DFT results

- MoZrTaP3 (R3): HSE06 (remark: doubtful: it includes the strain energy of another functional's geometry) formation energy from the elements -1.06 eV per atom
- ordered Cd0.2Zn0.8S0.8Se0.2 (I-4m2): LDA formation energy from the elements -0.82 eV per atom
- SnCa2Sb2 (Immm): r2SCAN formation energy from the elements -0.78 eV per atom
- AlTi2C (R-3m): r2SCAN formation energy from the elements -0.78 eV per atom
- In6P4SbAs (Cm): HSE06 formation energy from the elements -0.29 eV per atom
- Al3GaIn2N6 (P3m1): LDA (remark: doubtful: it includes the strain energy of another functional's geometry) formation energy from the elements -0.97 eV per atom
- LuC8 (P6/mmm): r2SCAN formation energy from the elements -0.04 eV per atom
- HfFe2CaO6 (R3): PBEsol (remark: not the ground state; doubtful) formation energy from the elements -2.26 eV per atom
- wurtzite-derived Mg2PN3: MACE-MPA-0 (machine-learned potential) formation energy from the elements -1.00 eV per atom
- Ti3C2N (I4/mmm): PBEsol formation energy from the elements -1.29 eV per atom
- InBiLaS4Cl (Cm): r2SCAN formation energy from the elements -1.36 eV per atom
- ordered Ga0.5Al0.5Te0.125Se0.875 (P3m1): PET-MAD-S 1.6+D3(BJ) (machine-learned potential) formation energy from the elements -0.71 eV per atom
- ZrP (Fm-3m): PET-MAD-S 1.6 (machine-learned potential) formation energy from the elements -1.53 eV per atom
- In4AgNi (P4/mmm): rMS-RPBEl formation energy from the elements -0.10 eV per atom
- Cu2MgSr (R3m): r²SCAN+D3(BJ) formation energy from the elements 0.04 eV per atom
- AlCu2AgS4 (I-42m): PET-OMat-S (machine-learned potential) formation energy from the elements -0.44 eV per atom